Calculated properties

SrLa2HfO6 [R-3]
functional: DFT-r2SCAN
remark: without LO-TO splitting
highest optical phonon frequency at Γ: 667 cm^-1

tetragonal Pd<sub>2</sub>ZrCa [P4/mmm, No. 123]
functional: DFT-PBEsol
in-plane ρλ product: 11.51 10⁻¹⁶ Ω m²
out-of-plane (c-axis) ρλ product: 14.94 10⁻¹⁶ Ω m²
Poisson's ratio (Voigt–Reuss–Hill average): 0.330
longitudinal wave speed c<sub>L</sub> in a polycrystal: 4.255 km/s
S-wave velocity of the polycrystalline material: 2.144 km/s
Debye temperature from elastic wave velocities: 263.5 K

orthorhombic RuTi<sub>5</sub> [Cmmm, No. 65]
functional: DFT-HSE06
DOS near E<sub>F</sub> (about ±0.2 eV): 0.719 states/eV per atom

monoclinic CuAu [C2/m, No. 12]
functional: DFT-PBEsol
remark: doubtful
unit-cell edge length a: 3.987 Å
lattice parameter b: 3.987 Å

trigonal SnGe<sub>3</sub> [P3m1, No. 156], -1% [11-20] uniaxial strain
functional: DFT (LDA)
volume per atom: 24.9 Å3/atom

Ta2W3Mo4 [P-3m1]
functional: MACE-MPA-0 (machine-learned potential)
bulk modulus B<sub>0</sub>: 335 GPa

rhombohedral Al<sub>2</sub>In<sub>3</sub>N<sub>2</sub>As<sub>3</sub> [R3m, No. 160]
functional: DFT-PBEsol
calculated E<sub>gap</sub>: 0.00 eV

tetragonal Ag<sub>2</sub>Ti [P4/nmm, No. 129]
functional: PET-OMat-S (machine-learned potential)
c<sub>44</sub>: 47.86 GPa
Poisson's ratio (Voigt–Reuss–Hill average): 0.354
longitudinal wave speed c<sub>L</sub> in a polycrystal: 4.002 km/s
S-wave velocity of the polycrystalline material: 1.901 km/s
Debye temperature from elastic wave velocities: 244.8 K

CuAl2-type FeGe<sub>2</sub>, -0.8% [001] uniaxial strain
functional: DFT-r2SCAN
lowest Γ-point phonon frequency excluding acoustic modes (imaginary reported as negative): 133.8 cm^-1

VTi2Se6 [R-3]
functional: optB88-vdW+SOC
net magnetization: 0.13 μB per atom

tetragonal ZnAgCdPt [P4mm, No. 99]
functional: WC
remark: doubtful
average band velocity magnitude at E<sub>F</sub>: 8.273 10⁵ m/s

RuPt2Au [P4/mmm]
functional: PET-OMAD-S (machine-learned potential)
c<sub>44</sub>: 76.17 GPa
Poisson's ratio (Voigt–Reuss–Hill average): 0.344
longitudinal wave speed c<sub>L</sub> in a polycrystal: 4.285 km/s
S-wave velocity of the polycrystalline material: 2.089 km/s
Debye temperature from elastic wave velocities: 283.0 K

monoclinic NiCo<sub>3</sub>Rh<sub>2</sub> [C2/m, No. 12], +2% [001] uniaxial strain
functional: HSE12s
remark: doubtful: the cell isn't fully relaxed
net magnetization: 1.66 μB per atom

rhombohedral AlGaBa<sub>2</sub> [R3m, No. 160]
functional: HISS
calculated E<sub>gap</sub>: 0.00 eV

monoclinic CdKCsO<sub>2</sub> [C2/m, No. 12]
functional: DFT-PBEsol
remark: without LO-TO splitting
highest optical phonon frequency at Γ: 431 cm^-1

triclinic Nb<sub>3</sub>Ta<sub>3</sub>Zr<sub>2</sub>O<sub>12</sub> [P1, No. 1]
functional: AM05
remark: doubtful: it includes the strain energy of another functional's geometry
ΔH<sub>mix</sub> relative to ZrNb<sub>3</sub>O<sub>6</sub> (R-3) and ZrTa<sub>3</sub>O<sub>6</sub> (R-3): -3.878 meV/atom

ZnSe, -1.5% [111] uniaxial strain
functional: PET-MAD-S 1.6 (machine-learned potential)
direction-averaged lattice contribution to the thermal conductivity at 300 K: 22.61 W/(m K)
lattice contribution to the thermal conductivity normal to the c axis at 300 K: 22.24 W/(m K)
c-axis lattice thermal conductivity at 300 K: 23.33 W/(m K)
average lattice thermal conductivity of the isotopically pure crystal at 300 K: 24.05 W/(m K)
lab value: unstrained ZnSe (F-43m): thermal conductivity = 18 W/(m K) (300 K, CVD material), thermal conductivity = 18 W/(m K) (polycrystal, CVD), thermal conductivity = 0.19 W/(cm K) (300 K, lattice part)

monoclinic Ga<sub>2</sub>InSe<sub>2</sub> [Cm, No. 8], lattice parameters set to InGa<sub>2</sub>Te<sub>2</sub> values
functional: DFT-PBEsol
remark: without LO-TO splitting
highest optical phonon frequency at Γ: 153 cm^-1

monoclinic Ag<sub>2</sub>NaRbSe<sub>2</sub>Te<sub>4</sub> [C2, No. 5]
functional: DFT-PBEsol
volume per atom: 30.2 Å3/atom

rhombohedral SnIn<sub>2</sub>CaO<sub>6</sub> [R3, No. 146]
functional: DFT-HSE06
calculated E<sub>gap</sub>: 3.40 eV

monoclinic Y<sub>6</sub>P<sub>3</sub>TeSe<sub>2</sub> [C2/m, No. 12]
functional: vdW-DF3-opt1
E<sub>f</sub>: -1.81 eV per atom

orthorhombic GaMo [Cmcm, No. 63]
functional: r²SCAN+rVV10
volume per atom: 14.9 Å3/atom

Ni5Sn [C2/m]
functional: PET-OMat-S (machine-learned potential)
E<sub>f</sub>: -0.08 eV per atom

hexagonal CuLuO<sub>2</sub> [P6<sub>3</sub>/mmc, No. 194]
functional: TM
remark: doubtful
harmonic average of the effective mass of holes over crystal directions: 4.932 m_e